Simulation summary

* bare ruthenium(0001) versus amorphous HfO2, OH coverage 6.7 nm⁻², initial uptake of trichloro(cyclopentadienyl)hafnium with no inhibitor, partial pressure of the precursor: 10 Pa: transition-state theory on optB88-vdW//r²SCAN+rVV10 (no better than guessing on published processes) (remark: r2SCAN+rVV10 missed its lab check on sticking probabilities; first steps on ideal surfaces, not a film's selectivity; one patch of a glass that a learned potential made; this approach missed its lab check on selectivity; uptake on HfO2 may be too high; uptake on Ru(0001) may be too high) lg of the substrate-to-substrate uptake rate ratio, Ru(0001) divided by HfO2, T = 150 °C 0.0, lg of the substrate-to-substrate uptake rate ratio, Ru(0001) divided by HfO2, T = 250 °C 0.0, lg of the substrate-to-substrate uptake rate ratio, Ru(0001) divided by HfO2, T = 350 °C 0.0